First-principles data

NiAlS$_2$ (I2$_1$2$_1$2$_1$, orthorhombic) by r2SCAN+U and HSE06 => highest electromechanical coupling k² in the thickness-shear mode 1.3 %, largest thin-film piezoelectric coefficient e$_{31}$,f 0.18 C m⁻², (e$_{31}$,f²/ε)_max 0.46 GPa
RhSiTe (P2$_1$/c, monoclinic), hole-type charge carriers by r2SCAN with spin–orbit coupling (remark: The undoped crystal's own electrons and holes change the coefficient by 10 μV/K or more up to 10¹⁸ per cm³ at 600 K and up to 10¹⁹ at 900 K, and the second set's often at heavier doping and lower temperature too. Those values hang on the gap, and on giving electrons and holes the same relaxation time. r2SCAN usually makes a gap too narrow. HSE06 gives these bands a gap of 0.95 eV) => Seebeck coefficient at 600 K and a carrier concentration of 1e+18 cm⁻³ 624 uV/K, Seebeck coefficient at 600 K and a carrier concentration of 1e+19 cm⁻³ 461 uV/K, Seebeck coefficient at 600 K and a carrier concentration of 1e+20 cm⁻³ 270 uV/K, Seebeck coefficient at 600 K and a carrier concentration of 1e+21 cm⁻³ 110 uV/K